Calculated properties

FeCo₂Ni [Cmmm]; EAM (force field); lowest optical phonon at the zone centre (negative if imaginary) 116.7 cm⁻¹
WMoSi4 [P4/mmm], +1% uniaxial strain along [110]; PBEsol; lattice constant a 3.212 Å; lattice constant c 7.809 Å; density 8.081 g/cm³; mean distance to the nearest neighbour 2.587 Å; shortest distance from Si to its first shell of neighbours 2.569 Å; longest distance from Si to its first shell of neighbours 2.640 Å